Simulation summary

Calculations on the Al-Si pair (Al_{Y}–Si_{Y}) in bixbyite Y2O3 (charge -1, C1 symmetry, local vibrational mode: the 4th highest of 5 found about its light atoms, mostly of atoms other than the defect's Si and Al) with r2SCAN meta-GGA (remark: its lab check passed, but had no case like this; the structure may be metastable in r2SCAN; may lie within the host's longitudinal optical band) yield a harmonic wavenumber of 641 cm-1.
Calculations on the reaction Hf(NMe2)4 → Hf(NMe2)3* + NMe2* (Hf(NMe2)4 = tetrakis(dimethylamido)hafnium) at a full inhibitor layer of pyridine (bound by pyridine → C5H4N* + H*; 3.8 per nm²), less one molecule per cell, on bare C54-TiSi2(001) (1.57 nm² cell) with r2SCAN+rVV10 (remark: an unconfirmed saddle; the inhibitors move aside, over an unknown barrier; the slab has a lower form) yield a Bader charge of the reacting Ti atom at the transition state of 1.41 e, a Bader charge of the reacting Hf atom at the transition state of 2.36 e and a Bader charge of the reacting N atom at the transition state of -1.19 e.
Calculations on the first transition state in the aqueous cleavage of the Si-N bond of Si(OH)3-NHSiH3 (a cluster model of silicon nitride) by water (3 further explicit waters, in pure water, associative path; at this point: Si-O forms and 2 H transfers) with ωB97M-V/SMD//B3LYP-D4 yield a Si-N Wiberg bond order (bond to the leaving group) of 0.44, an intrinsic atomic orbital charge on the central Si of 1.83 e, an intrinsic atomic orbital charge on the leaving N of -0.94 e and a Si-O Wiberg bond order (forming bond) of 0.32.
With r2SCAN meta-GGA, we obtain for an O atom (neighbours Ga at 1.81 Å (which has 4 O), Zn at 1.96 Å (4 O), Zn at 1.96 Å (4 O); 2.81 Å from the defect) at an O vacancy (charge 0; the missing O was bonded to 1 In, 1 Ga and 2 Zn; nearest metals In at 1.7 Å, Ga at 1.7 Å, Zn at 2.4 Å, Zn at 2.8 Å and In at 3.6 Å) in InGaZnO4 with an amorphous structure (remark: not checked against measurements; a learned potential made the glass; with the core hole its sign may differ) an initial-state O 1s binding-energy shift (relative to its element's mean in the defect-free film) of -0.62 eV and an initial-state O 1s binding-energy shift (relative to the same atom without the defect) of -0.60 eV.
Calculations on the reaction O-[C6H11]* + HfCp(NMe2)3 → O-Hf(C5H5)(NMe2)2* + [C6H11]NMe2 (HfCp(NMe2)3 = (cyclopentadienyl)tris(dimethylamido)hafnium) at a full inhibitor layer of 3-hexyne (bound by hexyne + H* → C6H11*; 2.5 per nm²) on amorphous HfO2 surface with an OH density of 6.7 nm⁻² (1.19 nm² supercell) with optB88-vdW//r2SCAN+rVV10 (remark: not checked against measurements; one patch of a glass that a learned potential made) yield a reaction energy (from the separated reactants to the adsorbed products) of -0.90 eV.
With r2SCAN meta-GGA, we obtain for an O atom (bonded to 1 Ga and 2 Zn; to 1 Ga and 3 Zn without the defect; 3.04 Å from the defect) at interstitial H (charge -1; as H on metal; nearest metals Zn at 1.7 Å, Zn at 2.0 Å, Zn at 2.2 Å, Zn at 3.0 Å and Ga at 3.2 Å) in amorphous Ga-Zn oxide (Ga:Zn = 1:5) (remark: such values missed their lab check; a learned potential made the glass; usually not the lowest form at this charge) a quadrupole coupling C_Q of ¹⁷O of 2.97 MHz and a field-gradient asymmetry η of 0.68.
Calculations on Sc-doped wurtzite AlN with Sc on 16.7% of cation sites ((0001) film, ε_xx = ε_yy = -1%, single SQS cell (Al40Sc8N48)) with HSE06 on r2SCAN+rVV10 geometries (remark: this method missed its lab check) yield a calculated band gap (counting any defect levels) of 5.35 eV.
With RPBE, we obtain for Si-for-Ru substitution at the CSL interface of RuAl(110) and TiN(111) (Ti-terminated) (interfacial solute density of one atom per 1.64 nm², 13:21 surface cells in coincidence at 11.3°, TiN side strained by 1.7% and -1.2%) (remark: not checked against measurements; an idealized interface, with no sites tried inside the TiN) a segregation energy from a substitutional site in bulk RuAl (negative if bound) (most stable site) of -0.51 eV.
Calculations on OsAl (No. 221) with r2SCAN meta-GGA (remark: not checked against measurements) yield an electron-phonon coupling constant λ of 0.455, a transport electron-phonon coupling constant λ_tr of 0.439 and a logarithmic average phonon energy ω_log of 15.1 meV.
Calculations on an O atom (of a hydroxyl; neighbours Ga at 1.96 Å (which has 4 O), In at 2.27 Å (6 O), In at 2.30 Å (6 O); H at 1.001 Å; 1.0 Å from the defect) at interstitial H (charge +1; as a hydroxyl; nearest metals Zn at 2.4 Å, In at 2.6 Å, Ga at 2.6 Å, In at 2.8 Å and In at 3.1 Å) in In-Ga-Zn oxide (amorphous, 5:1:3 metal atomic ratio) with r2SCAN with a full core hole (remark: such values missed their lab check; a learned potential made the glass) yield a shift of the onset of the O K-edge absorption (relative to the same atom without the defect) of 1.78 eV and a shift of the centroid of the O K-edge absorption (relative to the same atom without the defect) of 1.23 eV.
Calculations on an Ir interstitial in zinc-blende GaAs (No. 216) (total magnetic moment 1 μB for q = +2 and 2 μB for q = +1) with DD-r2SCAN (remark: the spin is unsure; such values missed their lab check) yield a relaxation energy (charge +2, from the geometry of charge +1) of 0.10 eV, a Huang Rhys factor (charge +2, from the geometry of charge +1) of 6.6, an effective phonon energy (charge +2, along the +2/+1 configuration coordinate) of 13 meV, a relaxation energy (charge +1, from the geometry of charge +2) of 0.10 eV, a Huang Rhys factor (charge +1, from the geometry of charge +2) of 6.8 and an effective phonon energy (charge +1, along the +2/+1 configuration coordinate) of 14 meV.
Calculations on the (553) face of Cu (No. 225) (off-cut from (111), not reconstructed) with DFT (PBEsol) (remark: not checked against measurements) yield a surface energy of 1.77 J/m². Measurements on Cu (Fm-3m) find a mean surface energy of 1.65 J/m² (solid-vapour).
Calculations on α-Zn3P2 (No. 137) with r2SCAN+rVV10//rev-vdW-DF2 (remark: not checked against measurements) yield a harmonic free energy of formation at 200 °C (from solid Zn and black phosphorus) of -0.272 eV/atom, a harmonic free energy of formation at 300 °C (from solid Zn and black phosphorus) of -0.274 eV/atom and a harmonic free energy of formation at 400 °C (from solid Zn and black phosphorus) of -0.277 eV/atom.
Calculations on electron-impact cracking of PbO2 gas to PbO⁺ + O + 2e⁻ with r2SCAN-D4//ωB97X-D3(BJ) (remark: not checked against measurements) yield a thermochemical threshold energy at 0 K of 10.99 eV.
Calculations on wurtzite GaN with B on 4.17% of the cation sites ((0001) film at 0% biaxial strain, one quasi-random Ga46B2N48 cell, single domain) with r2SCAN+rVV10 (remark: not checked against measurements) yield a piezoelectric constant e33 of 0.74 C/m², a piezoelectric constant e31 of -0.42 C/m², a piezoelectric constant e15 of -0.28 C/m² and a piezoelectric constant e31,f of a clamped film of -0.60 C/m².
With RPBE, we obtain for an Au dopant on an Al site in L12 Al3Sc (remark: not checked against measurements) a lowest principal value of the elastic dipole (positive if it expands the crystal) of -0.8 eV, a middle principal value of the elastic dipole (positive if it expands the crystal) of 1.3 eV and a highest principal value of the elastic dipole (positive if it expands the crystal) of 1.3 eV.